First-principles data

In3GaO6 (R3), carriers: electrons by PBEsol, with the gap widened to HSE06's → electronic part of the relative permittivity after widening the bandgap to that of HSE06 4.3, static dielectric constant with the band gap corrected to the HSE06 value 13.3